First-principles data

trirutile-type NiTa₂O₆, Sb-for-Ta substitution (SbTa), 1/8 substitution; r²SCAN; total spin magnetic moment of the cell 8 Bohr magnetons; largest local spin magnetic moment μ_spin 1.694 Bohr magnetons
orthorhombic Bi₃TaO₇ (space group C222₁), Mo-for-Ta substitution (MoTa), 1/4 substitution; r2SCAN+D3(BJ); total spin magnetic moment of the cell 1 Bohr magnetons
monoclinic SrGa₄O₇ (space group C2/c), Ti-for-Ga substitution (TiGa) (site 1 of 2), 1/8 substitution; r²SCAN; total spin magnetic moment of the cell 0.945 Bohr magnetons; largest local spin magnetic moment μ_spin 0.645 Bohr magnetons
rhombohedral SnS₂ (space group R3̄m), Ir-for-Sn substitution (IrSn) (site 1 of 2), 1/12 substitution; GAM; total spin magnetic moment of the cell 1 Bohr magnetons; largest local spin magnetic moment μ_spin 0.391 Bohr magnetons
hexagonal CrSnO₂ (space group P6₃/mmc), neutral Sn-site vacancy (VSn), supercell of 32 atoms; HSE06; total spin magnetic moment of the cell 23.72 Bohr magnetons; largest local spin magnetic moment μ_spin 2.659 Bohr magnetons
monoclinic Tl₅Br₃I₂ (space group C2/m), neutral Br-site vacancy (VBr) (6-fold site), supercell of 30 atoms; GGA-PBEsol (remark: doubtful: the moment doesn't fit the electron count, so bands are partly filled on this k-mesh); total spin magnetic moment of the cell 0.748 Bohr magnetons; largest local spin magnetic moment μ_spin 0.029 Bohr magnetons
monoclinic HfGeO₄ (space group C2/c), B-for-Ge substitution (BGe), 1/4 substitution; GGA-PBEsol (remark: doubtful: it relaxed to a cell whose proportions differ from the given one's by over 8%); total spin magnetic moment of the cell 1 Bohr magnetons; largest local spin magnetic moment μ_spin 0.131 Bohr magnetons
orthorhombic CdZn₅Se₆ (space group C222), Fe-for-Zn substitution (FeZn) (site 1 of 3), 1/10 substitution; GGA-PBEsol (remark: doubtful: it relaxed to a cell whose proportions differ from the given one's by over 8%); total spin magnetic moment of the cell 4 Bohr magnetons; largest local spin magnetic moment μ_spin 3.198 Bohr magnetons